First-principles data

orthorhombic Co₂Rh₃NiAl₆ in #71 by DFT-HSE06 (remark: doubtful: the cells may be in different spin or electronic states, so their differences needn't come from the stated change) → Rh₅NiAl₆–Co₅NiAl₆ mixing energy (Immm endmembers as reference) 52.34 meV per atom